First-principles data

Compound, Space group, Case, Method, Remark, Energy of substitution [eV]
Ag6As2Sr, "P4/mmm, #123", "Cu incorporated on the Ag sublattice (CuAg) (site 1 of 3), 1/24 substitution", PBEsol, -, 0.4
CaAgAl6, P4/mmm, "Ga substituting for Al (4-fold site), 1 in 24", PBEsol, -, 0.0
Ir2MgSc3, "P4/mmm, #123", "Cd incorporated on the Mg sublattice (CdMg), 1/4 substitution", PBEsol, -, -0.5
Ni2O4Si spinel, -, "Fe incorporated on the Ni sublattice (FeNi), 1/8 substitution", HSE06, -, -0.1
Ag2BaS3SeSn, "P1, #1", "Cu incorporated on the Ag sublattice (CuAg) (site 2 of 2), 1/8 substitution", PET-OMat-S (machine-learned potential), -, 0.0
CaLaFe2O6, Pmn21, "Y substituting for La, 1 in 4", r2SCAN+rVV10, doubtful: it includes the strain energy of another functional's geometry, 0.1
beta-GaSe, P63/mmc, "Nb substituting for Se, 1 in 16", r2SCAN+D3(BJ), -, 4.9
MgScSe2, "P-3m1, #164", "N incorporated on the Se sublattice (NSe) (next to 3 Mg and 3 Sc), 1/18 substitution", SevenNet-0 (machine-learned potential), -, 0.5
B1 CTi, -, "Ca incorporated on the Ti sublattice (CaTi), 1/16 substitution", MACE-MPA-0 (machine-learned potential), -, 5.1
AsIn3SSe2, "Pmn2_1, #31", "Si incorporated on the As sublattice (SiAs), 1/4 substitution", SCAN+rVV10, doubtful: it includes the strain energy of another functional's geometry, 1.5
B6C, R-3m, "Zn substituting for B (next to 1 C), 1 in 48", PET-OMat-S (machine-learned potential), -, 3.0
AlAsIn4P4, "I-4m2, #119", "Si incorporated on the Al sublattice (SiAl), 1/5 substitution", r2SCAN, doubtful, 2.2
β-AgAlO2, -, "P incorporated on the O sublattice (PO) (3-fold site), 1/16 substitution", optPBE-vdW, -, 5.0
Br6GeRbSc, "P312, #149", "Ti incorporated on the Sc sublattice (TiSc), 1/6 substitution", PET-OMat-S+D3(BJ) (machine-learned potential), -, 2.3
MoNbS8W2, "P1, #1", "Ta incorporated on the W sublattice (TaW) (site 1 of 2), 1/6 substitution", r2SCAN+D3(BJ), -, -0.7
scheelite O4SrW, -, "Mn incorporated on the W sublattice (MnW), 1/8 substitution", PBEsol, -, 4.0
Zr4NbNi5Sn5, R3m, "Al substituting for Sn (site 5 of 5), 1 in 15", BEEF-vdW, doubtful: it includes the strain energy of another functional's geometry, 0.1
B2CaGeO6, "R-3, #148", "Ga incorporated on the Ge sublattice (GaGe), 1/4 substitution", r2SCAN+rVV10, -, 1.8
kesterite-type Cu2GeTe4Zn, -, "Cr incorporated on the Ge sublattice (CrGe), 1/4 substitution", r2SCAN+rVV10, doubtful: it includes the strain energy of another functional's geometry, 0.1
Li2NbO3, "C2/m, #12", "Cd incorporated on the Li sublattice (CdLi) (site 3 of 3), 1/12 substitution", r2SCAN, doubtful, 4.1
As2Ga3InP2, "P-4m2, #115", "Ge incorporated on the P sublattice (GeP), 1/8 substitution", MS-PBEl, doubtful: it includes the strain energy of another functional's geometry, 1.4
Al3Ga3P5Sb, "P3m1, #156", "Si incorporated on the Al sublattice (SiAl) (site 1 of 3), 1/9 substitution", PET-OMat-S+D3(BJ) (machine-learned potential), -, 1.5
L12 Ir3Ti, -, "Mo incorporated on the Ti sublattice (MoTi), 1/8 substitution", r2SCAN+SOC, -, 1.4
SrLa2Bi9, P4/mmm, "Mg substituting for Bi (site 2 of 4), 1 in 18", HSE06, -, -0.2
FeMnSi4, "P4/mmm, #123", "Ga incorporated on the Si sublattice (GaSi) (next to 4 Mn and 1 Si), 1/36 substitution", r2SCAN+rVV10, doubtful: it includes the strain energy of another functional's geometry, 0.2
CoMo2RuTa4, "R-3m, #166", "W incorporated on the Mo sublattice (WMo), 1/8 substitution", r2SCAN, -, 0.3
S4TaW, "Pmmn, #59", "vanadium incorporated on the Ta sublattice, 1/4 substitution", HSE06+D3(BJ), doubtful: it includes the strain energy of another functional's geometry, 0.8
AlCuTi, "I4mm, #107", "Au incorporated on the Cu sublattice (AuCu), 1/9 substitution", optB88-vdW, doubtful: it includes the strain energy of another functional's geometry, -0.5
famatinite Cu3SbS4, I-42m, "Re substituting for Cu (site 1 of 2), 1 in 12", rMS-RPBEl, doubtful: it includes the strain energy of another functional's geometry, 1.6
H4MnAs3NS6, R3, "C substituting for N, 1 in 4", LDA, doubtful: it includes the strain energy of another functional's geometry, 2.4
Au6LaSi2, "P4/mmm, #123", "In incorporated on the Si sublattice (InSi), 1/8 substitution", PET-MAD-S 1.6 (machine-learned potential), -, 0.4
Ba2TiFeO6, Fm-3m, "Mo substituting for Ti, 1 in 4", r2SCAN, doubtful, 0.6